DFT results

PET-OMat-S (machine-learned potential) predicts that Mg2HfRh4In (space group P4/mmm) has an elastic constant C44 of 76.88 GPa, a Poisson's ratio from the Hill-averaged bulk and shear moduli of 0.292, a longitudinal sound velocity v_l (polycrystalline) of 4.926 km/s, a transverse elastic wave velocity in the polycrystal of 2.670 km/s and a θ_D^el of 351.4 K.
r2SCAN meta-GGA predicts that CaCP2 (space group R-3m, #166) has a harmonic average of the effective mass of holes over crystal directions of 0.276 mₑ.